{"formula": "Nb₄InC₂P(112̄0)", "sg": "No. 187", "case": "thickness t = 4.8 Å", "xc": "r²SCAN+SOC", "workfunction [eV]": 3.95}
{"formula": "CsKPdH₄", "sg": "No. 119", "case": "Ba replacing Cs, 1/4 substitution", "xc": "MS1", "remark": "doubtful", "net spin magnetization integrated over the cell [μB]": 0.108, "highest spin magnetic moment among all atomic sites [μB]": 0.003}
{"formula": "Fe₂PtPd(110)", "sg": "No. 123", "case": "thickness t = 9.5 Å", "xc": "HISS", "remark": "doubtful: the run may have ended in a false, metastable or unconverged electronic or spin state", "net spin moment [μB per atom]": 1.87}
{"formula": "MoRuIrO₆(112̄0)", "sg": "No. 156", "case": "thickness t = 6.9 Å", "xc": "r²SCAN+rVV10", "remark": "doubtful", "workfunction [eV]": 4.96}
{"formula": "ordered SiS₁.₅Se₀.₅", "sg": "No. 8", "case": "O replacing S (site 1 of 3), x_O = 4.17%", "xc": "HLE17", "calculated maximum bandgap in the neighbourhood of the Fermi energy [eV]": 3.267, "calculated highest occupied to lowest unoccupied eigenvalue gap [eV]": 3.267}
{"formula": "LaRh₃B₂", "sg": "No. 191", "xc": "PBEsol+DMFT", "calculated energy gap [eV]": 0.00, "experiment": "band gap = 0 eV (CaCu5 type, a metal, no gap)"}
{"formula": "Sr₅Ge₂Sb", "sg": "No. 69", "case": "neutral Ge monovacancy, 32-atom cell, chemical potentials of the pure elements", "xc": "rev-vdW-DF2", "remark": "doubtful: it includes the strain energy of another functional's geometry", "defect formation energy [eV]": 2.39}
{"formula": "Ti₃MoRh₂(110)", "sg": "No. 123", "case": "thickness t = 6.6 Å", "xc": "DFT-r2SCAN", "γ_surf [J/m^2]": 2.29}
{"formula": "SrNiAl₂(110)", "sg": "No. 63", "case": "thickness t = 7.7 Å", "xc": "DFT-HSE06", "workfunction [eV]": 2.89}
{"formula": "Mg₂GeSi₂O₈(001)", "sg": "No. 12", "case": "thickness t = 22.9 Å", "xc": "DFT-r2SCAN", "VBM depth below vacuum [eV]": 6.90}
{"formula": "hexagonal perovskite RbCoCl3", "sg": "P63/mmc", "case": "(11-20) surface, 10.4 Å film", "xc": "r²SCAN+rVV10", "remark": "doubtful: the run may have ended in a false, metastable or unconverged electronic or spin state", "E_vac − E_CBM [eV]": 4.79}
{"formula": "Pd3Ag4", "sg": "Immm", "case": "(100) surface, 7.0 Å film", "xc": "DFT-PBEsol", "workfunction [eV]": 4.65}